DFT results

| Formula | Space group | Case | Functional | WF [eV] |
|---|---|---|---|---|
| N3Zr4(100) surface | I4/mmm, no. 139 | 6.8 Å film | DFT-HSE06 | 2.46 |
| Fe4Ni3Pd2Pt(110) surface | P4mm, no. 99 | 3.7 Å film | DFT-r2SCAN | 4.70 |